C20H22F4O6S2 (space group C2, monoclinic) | DFT-HSE06 | calculated direct gap Eg^dir: 5.26 eV | calculated energy gap including spin-orbit interaction: 5.24 eV
RbPuP2S7 (space group P21/c, monoclinic) | DFT-r2SCAN | distance to the convex hull: 0.0 meV/atom | atomisation energy per atom: 3.88 eV/atom | density ρ: 3.61 g/cc | SOC-corrected formation energy: -1.011 eV/atom
CaGaSn2 (space group P4/mmm) | DFT-r2SCAN | average Ca Bader charge: 1.32 e | average Ga Bader charge: -0.35 e | average Sn Bader charge: -0.49 e
Ba2NiC2 (space group P-3m1) | DFT-r2SCAN | bulk modulus B: 57 GPa